[DFT-PBEsol] Mo3N4V (P-3m1, no. 164), neutral Mo on the vanadium site, 32-atom cell: mean outward displacement of first-shell atoms from the defect site = 0.043 Å, largest host-atom relaxation distance = 0.045 Å